First-principles data

Calculations on hydrogen in an interstitial position in Zn2TiO4 in I-42d with derived from HSE06, and from the study of a defect (r²SCAN, against HSE06's band edges, with one trapped carrier's self-interaction removed), and from the study of a defect (r²SCAN, against HSE06's band edges) yield a ΔE_f(H⁺) for E_F at the donor level of hydrogen of 1.68 eV.
With derived from HSE06, and from the study of a defect (r²SCAN, against HSE06's band edges), we obtain for hydrogen in an interstitial position in Bi25VO40 in C2 a ΔE_f(H⁺) for E_F at the donor level of hydrogen of 0.90 eV.